First-principles data

- α-cristobalite SiO₂(101) surface with a single-silanol density of 4.9 nm⁻², reaction O-Si(nPr)Cl2* + H → O-Si(nPr)Cl* + HCl (ligand's removal by a hydrogen atom; following O-H* + Si(nPr)Cl3 → O-Si(nPr)Cl2* + HCl; the grafted Si is bonded to one O of the surface), cell cross-section 1.63 nm² parallel to the surface: r²SCAN+rVV10 d(H–Cl) at the TS (bond formed) 1.47 Å, d(Si–Cl) at the TS (bond cleaved) 2.38 Å, lower bound on the imaginary vibrational wavenumber of the transition state 243 cm⁻¹
- Si(100)-2×1:Cl, with a single Cl on every dimer atom, reaction Cl* + PH2(tBu) → PH(tBu)* + HCl (PH2(tBu) = (tert-butyl)phosphine), cell footprint 1.18 nm²: r²SCAN+rVV10 (remark: the saddle may be that of another motion) dTS(H–Cl) of the bond formed in the reaction 1.38 Å, dTS(P–Si) of the bond formed in the reaction 2.26 Å, dTS(Cl–Si) of the bond cleaved in the reaction 4.56 Å, dTS(H–P) of the bond cleaved in the reaction 1.89 Å, lower bound on the magnitude of the imaginary vibrational frequency at the transition state 46 cm⁻¹, zero-point energy difference between the transition state and the separated reactants 0.00 eV